Computed values

[r2SCAN+rVV10] ordered Cs0.375Rb0.625H (space group R-3m, No. 166): effective mass of conduction electrons within the a–b plane = 0.49 m0, m_e*[001] = 0.56 m0
[DFT-r2SCAN] LaMgAuGa2 (space group Imm2): ⟨q_Bader⟩(La) = 1.54 e, ⟨q_Bader⟩(Mg) = 1.52 e, ⟨q_Bader⟩(Au) = -1.74 e, ⟨q_Bader⟩(Ga) = -0.66 e
[r2SCAN+rVV10] Cs2FeTiS4 (space group Fddd): Bader volume averaged over Cs sites = 38.4 Å^3, Bader volume averaged over Fe sites = 12.6 Å^3, Bader volume averaged over Ti sites = 10.1 Å^3, Bader volume averaged over S sites = 35.0 Å^3
[r2SCAN+rVV10] AgSr2Sb (space group Amm2, No. 38): reflectivity (450 nm) = 36 %, reflectivity (550 nm) = 33 %, reflectivity (633 nm) = 44 %, reflectivity (650 nm) = 45 %
[r2SCAN+rVV10] GaCuTeSe (space group R3m, No. 160) (remark: metallic, and in good metals electrons carry most of the heat): B/G ratio = 3.46, longitudinal speed of sound = 3.85 km/s, shear wave velocity = 1.76 km/s, Debye velocity = 1.98 km/s, Debye temperature = 203 K, minimum lattice thermal conductivity = 0.48 W m⁻¹ K⁻¹
[DFT-r2SCAN] CoMoZr2 (space group P4/mmm, No. 123): formation enthalpy = -0.12 eV/atom
[DFT-r2SCAN] RbInZrF6 (space group P-31c): principal EFG component V_zz at the F site = 2.55 ×10²¹ V/m², F-site field-gradient asymmetry parameter = 0.73
[DFT-r2SCAN] NpPtCs2O6 (space group I4/mmm, No. 139): average electron effective mass = 2.00 m0
[r2SCAN+rVV10] PaHgCsBr6 (space group P-31c, No. 163): principal EFG component V_zz at the Cs site = -1.65 ×10²¹ V/m², Cs-site field-gradient asymmetry parameter = 0.00, Cs quadrupolar coupling magnitude = 0.137 MHz, position of the highest-frequency peak in the cesium NQR spectrum = 0.029 MHz, principal EFG component V_zz at the Pa site = 1.58 ×10²¹ V/m², Pa-site field-gradient asymmetry parameter = 0.00
[DFT-HSE06] RhFeI6 (space group P-31m, No. 162): calculated minimum direct energy gap = 1.70 eV, calculated band gap including spin-orbit coupling = 1.39 eV
[DFT-r2SCAN] OsLiCsH6 (space group Cm, No. 8): effective electron mass in the b direction = 0.13 m0, effective mass of electrons at an angle of 3° to the crystallographic c axis = 33 m0
[DFT-r2SCAN] In4Rh2Ti5 (space group Pbam, No. 55): maximum ρλ over the transport axes = 48.3 ×10⁻¹⁶ Ω m²
[DFT-r2SCAN] Cr2MgBaO8 (space group P-3m1, No. 164): effective mass of conduction electrons within the a–b plane = 5.1 m0, m_e*[001] = 8.1 m0
[r2SCAN+U] IrCrYO6 (space group P-31c, No. 163): energy separation to the next valence band of the same spin = 0.01 eV
[DFT-r2SCAN] Ni2CoW (space group I-4m2, No. 119): principal EFG component V_zz at the W site = 3.26 ×10²¹ V/m², W-site field-gradient asymmetry parameter = 0.00, principal EFG component V_zz at the Co site = -1.79 ×10²¹ V/m², Co-site field-gradient asymmetry parameter = 0.00, Co quadrupolar coupling magnitude = 18.1 MHz, position of the highest-frequency peak in the cobalt NQR spectrum = 3.89 MHz
[DFT-r2SCAN] Zn3CaGe2 (space group C2/m, No. 12): absorptive part ε_2 of the interband dielectric function averaged from 800 to 2500 nm = 28
[DFT-r2SCAN] scheelite thulium vanadate: O quadrupolar coupling magnitude = 1.96 MHz, position of the highest-frequency peak in the oxygen NQR spectrum = 0.557 MHz
[r2SCAN+rVV10] Y4BiAs2Te (space group P2/m): DOS at E_F with SOC = 0.26 per eV per atom
[r2SCAN+rVV10] Nb5Cr3Se20 (space group Pm, No. 6): logarithmic volume derivative of the magnetic moment = 0.24, bulk modulus of elasticity = 36.3 GPa
[r2SCAN+rVV10] HfPu3K4Te8 (space group R-3m, No. 166): magnetic moment per atom = 1.00 μB per atom
[DFT-r2SCAN] IrMgBa2O6 (space group Fm-3m, No. 225): average electron effective mass = 1.20 m0
[DFT-r2SCAN] CuZrHfSi4 (space group Cmcm, No. 63) (remark: metallic, and in good metals electrons carry most of the heat): B/G ratio = 1.37, longitudinal speed of sound = 6.35 km/s, shear wave velocity = 3.86 km/s, Debye velocity = 4.27 km/s, Debye temperature = 507 K, minimum lattice thermal conductivity = 1.2 W m⁻¹ K⁻¹
[DFT-HSE06] PuMg3N4 (space group P2/c, No. 13): calculated electronic band gap = 1.54 eV
[r2SCAN shifted to the HSE06 gap] Ag5IF4 (space group C2/m, No. 12): n (E ∥ b, λ = 589 nm) = 2.29, n(589 nm) nearly ⊥ ab = 2.41, n(589 nm) at 8° from the a axis = 2.61
[DFT-r2SCAN] Sn3Ni2Ca3 (space group Cmcm, No. 63): formation enthalpy = -0.56 eV/atom
[DFT-r2SCAN] Cr6YS8 (space group R-3, No. 148): largest sphere-integrated spin magnetic moment = 2.85 μ_B
[DFT-r2SCAN] ZnCu5Y6 (space group Cmmm, No. 65): Drude plasma frequency = 4.26 eV, rms band velocity at the Fermi level = 5.29 ×10⁵ m/s, ρλ = 14.9 ×10⁻¹⁶ Ω m², smallest intraband plasma frequency = 4.08 eV, largest principal plasma frequency = 4.41 eV, resistivity–mean free path product along the best axis = 14.0 ×10⁻¹⁶ Ω m²
[DFT-r2SCAN] Nb2NiRh2 (space group C2/m): small-sphere absorption in water over the 400–700 nm range = 9.5 μm²/μm³, small-sphere absorption in water over the 700–1350 nm range = 3.6 μm²/μm³
[DFT-r2SCAN] Au3Zn2Ga2 (space group C2/m): Drude plasma frequency = 7.29 eV, rms band velocity at the Fermi level = 11.1 ×10⁵ m/s, ρλ = 10.7 ×10⁻¹⁶ Ω m², smallest intraband plasma frequency = 6.60 eV, largest principal plasma frequency = 7.94 eV, resistivity–mean free path product along the best axis = 9.32 ×10⁻¹⁶ Ω m²
[DFT-r2SCAN] PdBaSi3 (space group I4mm, No. 107): small-sphere absorption in water over the 400–700 nm range = 14 μm²/μm³, small-sphere absorption in water over the 700–1350 nm range = 6.3 μm²/μm³
[DFT-r2SCAN] BaCaPt2As2 (space group P-3m1): d_NN(Pt–As) = 2.46 angstrom, d_NN(Ca–Pt) = 3.19 angstrom, d_NN(Ba–As) = 3.44 angstrom
[DFT-r2SCAN] HgB12H12 (space group C2/c, No. 15): effective electron mass in the b direction = 0.83 m0, effective electron mass at 8° to the a direction = 2.6 m0, electron effective mass at 8° from the normal to the ab plane = 5.4 m0